Computed values

Crystal & Symmetry & Case & Method & Remark & Result \\
\hline
Na$_{2}$SnBi & P4/mmm & - & r2SCAN+rVV10 & - & ΔR between polarizations at 1550 nm 33 points \\
V3W6Mo2 & C2/m & (510) surface & DFT-r2SCAN & - & surface energy per unit area 3.51 J m⁻² \\
AgPb2Zn2V3O12 & I41/acd & temperature: 300, mass of: Zn, mass: 24.3 & Boltzmann equation in r2SCAN+U, with Zn's mass set to 24.3 & - & r2SCAN+U BTE mode-averaged phonon linewidth normalized by frequency at room temperature with mass substitution on one element 6.60 %; κ$_{C}$/(κ$_{P}$ + κ$_{C}$) at room temperature (phonon BTE, r2SCAN+U, mass substitution on one element) 66.74 %; four-phonon scattering fraction for heat-carrying phonons at room temperature (BTE, r2SCAN+U, one element's mass changed) 15.0 %; κ-weighted median phonon MFP at room temperature with mass substitution on one element (Boltzmann transport, r2SCAN with Hubbard U) 2.8 nm \\
Cs$_{3}$SrSiS$_{4}$Br & P2$_{1}$/c & - & DFT-r2SCAN & - & crystal density 3.51 g/cm3; energy above the convex hull of competing phases 17 meV per atom; cohesion energy 3.85 eV atom⁻¹ \\
CaCu$_{2}$Ga & P6$_{3}$/mmc & - & DFT-r2SCAN & - & formation energy -0.30 eV atom⁻¹ \\
Zn$_{2}$BeS$_{3}$ & Imm2 & temperature: 300 & Boltzmann equation in PET-MAD, on a structure that the potential relaxed and DFT didn't & - & relative coherence contribution to the lattice thermal conductivity at room temperature (BTE, machine-learned potential) 0.36 %; relative contribution of four-phonon processes to the scattering of heat-carrying modes at room temperature, from the Boltzmann transport equation with a machine-learned potential 7.9 %; Λ$_{50}$ at room temperature (phonon BTE, MLIP) 204.2 nm; MLIP lattice thermal conductivity in the a direction at room temperature from the phonon BTE 24.68 W/mK; BTE-calculated LTC along the b axis at room temperature using a machine-learning force field (MLFF) 17.28 W/mK; phonon thermal conductivity along the c axis at room temperature from the BTE with an ML potential 19.02 W/mK \\
MnSnGeO$_{6}$ & P312 & temperature: 300 & Boltzmann equation in the hybrid HSE06 & without scattering by spins & direction-averaged lattice thermal conductivity κ$_{lat}$ at room temperature from the HSE06 phonon BTE 28.88 W/mK; lattice thermal conductivity along the least conductive direction at room temperature (BTE, HSE06) 28.45 W/mK; highest-to-lowest directional ratio of lattice thermal conductivity κ$_{l}$ at room temperature obtained by solving the BTE with HSE06 1.02 \\
ThVO$_{4}$Cl & C2/m & - & r2SCAN+rVV10 & - & bulk modulus B 90 GPa \\